Simulation summary

When the gas-phase ligand exchange Ru(EtCp)(dmpd) + AlH3 → RuH(EtCp) + AlH2(dmpd) (dmpd: 2,4-dimethylpentadienyl) is calculated with ωB97X-D3(BJ), the ΔS_TS (298 K, 1 bar, singlet, step 1 of 2, vs. separated reactants) is -171.1 J/(mol K) and the ΔZPE‡ relative to separated reactants (singlet path, step 1 of 2) is 8.0 kJ mol⁻¹.